DFT results

We ran DFT-LDA on ordered In0.5Ga0.5Te (space group I222, #23) (remark: doubtful: it includes the strain energy of another functional's geometry) and found that its ΔH_mix relative to InTe (I4/mcm) and GaTe (I4/mcm) is 8.245 meV/atom. We ran r²SCAN+D3(BJ)-ATM on a freestanding sheet of MoSeTe (space group Pnma, #62) (3 layers) and found that its conduction band minimum below the vacuum level is 3.9 eV. We ran DFT (PBE) on HfTiO4 (space group I-4m2) and found that its calculated smallest direct gap is 2.564 eV. When In2SeS (space group Cm) is calculated with HSE06@PBE, the calculated widest DOS gap near the Fermi level E_F is 1.079 eV and the calculated gap between the highest occupied and lowest unoccupied levels is 1.079 eV. We ran PET-OMat-S (machine-learned potential) on Fe2Co3Ga (space group P4/mmm) and found that its bulk modulus B_0 is 174 GPa. In the lab, the (110) surface of ZnSe (F-43m) shows a surface energy of 0.6 J/m² ((110) face, fracture energy, fracture experiments). When a (110) slab of zinc-blende ZnSe (6.0 Å film) is calculated with revPBE+D3(BJ) (remark: doubtful: it includes the strain energy of another functional's geometry), the surface formation energy is 0.7 J m-2. When CdBe4Se5 (space group I-4m2, #119) is calculated with DFT (PBEsol), the volume per atom is 19 Å3/atom. We ran DFT (PBEsol) on BaSr2CdGe4Si (space group Cm, #8) and found that its D_calc is 5.421 g/cm³, its mean NN distance is 2.779 Å, its a is 12.41 Å, its cell length b is 4.327 Å, its cell parameter along the c axis is 8.942 Å and its cell angle beta (conventional cell) is 108.4 deg.